DFT results

We ran revPBE on TaNb₃O₈ in C2/m, no. 12 (remark: doubtful: it includes the strain energy of another functional's geometry) and found that its formation energy from the elements is -2.44 eV atom⁻¹.

When ZrHfO₄ in P4̄m2, no. 115 (biaxially strained by +2% in the (001) plane) is calculated with optB88-vdW, the calculated band gap Eg is 3.87 eV.

When Mn3Ga (cubic D0_3, Fm-3m) is measured, the saturation moment per atom is 0.133 μB (film, 300 K, on V-buffered MgO, possible atomic disorder). When D03 Mn₃Ga (under uniaxial strain of +1.5% in the [110] direction) is calculated with PBE, the magnetic moment is 0.01 μ_B/atom.

When Hf2ZrTiO8 in C222 (+2.4% biaxial strain in the (001) plane) is calculated with PBEsol (remark: doubtful), the average electron effective mass is 0.94 m0.

We ran vdW-DF-C09 on AlBN₂ in P6̄m2, no. 187 and found that its average volume per atom is 10.6 Å³ per atom.

When rutile-type manganese(II) fluoride is calculated with PW91 (remark: not the ground state), the magnetic moment is 1.67 μ_B/atom.

When In₂GaAsSb₂ in P3m1, no. 156 is calculated with PBE (remark: doubtful), the stiffness matrix element C13 is 22.04 GPa, the stiffness matrix element C33 is 85.05 GPa and the stiffness matrix element C44 is 20.97 GPa.

We ran PBEsol on Cu3FeSi4 in R3 and found that its calculated band gap Eg is 0.00 eV.

We ran PET-MAD-S 1.6 (machine-learned potential) on TiNb₂Se₆ in R3̄, no. 148 (remark: doubtful: it includes the strain energy of another functional's geometry) and found that its formation energy from the elements is -1.06 eV atom⁻¹.

We ran MACE-MPA-0 (machine-learned potential) on Ca2MgOsO6 in Fm-3m and found that its bulk elastic modulus is 132 GPa.

We ran PBEsol on Sr2CaTeO6 in C2/m and found that its average electron effective mass is 0.49 m0.

We ran PBE on Tl₂MnCoBr₆ in P3̄m1, no. 164 and found that its average volume per atom is 30.6 Å³ per atom.